| crystal | symmetry | method | volume [Å³ per atom] |
|---|---|---|---|
| Cr3VTe8 | P-1 | r2SCAN+rVV10 | 26.6 |
| Hf2C | Pnma | DFT (r2SCAN) | 16.4 |